Mo((CH3)3CN)2Cl2 adsorbed on Mo(110) by detailed balance with unit sticking on RPBE//rev-vdW-DF2 (remark: the same calculation in rev-vdW-DF2 missed its lab check on binding energies; some starts fell apart, so it may be short-lived) → log10(k_des/s⁻¹) at 200 °C -4.7, log10(k_des/s⁻¹) at 300 °C -0.4, log10(k_des/s⁻¹) at 400 °C 2.6